Computed values

hexagonal ordered W0.5Mo0.5B2 (P-6m2, No. 187) was studied in MACE-MPA-0 (machine-learned potential), where its energy per atom referenced to the P-3m1-ordered phase with 14% unlike pairs equals 7.286 meV/atom. orthorhombic RuOS (Pmn21, No. 31) was studied in GGA-PBEsol, where its Debye temperature from elastic constants equals 581.7 K. Within PET-OMAD-S (machine-learned potential), rhombohedral MgScGaO4 (R3m, No. 160) (+1.6% (0001) biaxial strain) is found to have an average volume per atom of 11.4 Å³/atom. Within GGA-PBEsol, tetragonal MnFe2Ni9 (P4/mmm, No. 123) (+2.25% (001) biaxial strain) is found to have a magnetic moment per atom of 1.21 μ_B/atom.